We ran r²SCANh on CaCuO2Br (#17) and found that its theoretical direct band gap is 0.83 eV, its density ρ is 3.68 g/cm^3 and its E_hull (compound itself excluded from the hull) is 90 meV/atom.
We ran r²SCAN+rVV10 on CaCr2O4 (Fd-3m) and found that its theoretical direct band gap is 2.73 eV.
When RbV3O6 (#2) is calculated with r²SCAN+U, the density ρ is 3.68 g/cm^3 and the E_hull (compound itself excluded from the hull) is 52 meV/atom.
We ran r²SCAN+U on RbCoF4 (#123) and found that its density ρ is 3.89 g/cm^3.
We ran r²SCAN+rVV10 on strontium subnitride (Sr2N) (#164) and found that its cell volume per atom is 29.4 Å3/atom.
When NbSe2Br2 (#12) is calculated with r²SCAN+rVV10, the density ρ is 5.30 g/cm^3, the E_hull (compound itself excluded from the hull) is -18 meV/atom and the atomization energy per atom is 3.93 eV atom⁻¹.
When Li2MnGeO4 (#31) is calculated with r²SCAN+rVV10, the theoretical energy band gap is 2.33 eV.
We ran r²SCAN+rVV10 on TlMgPS4 (#12) and found that its theoretical energy band gap is 1.86 eV.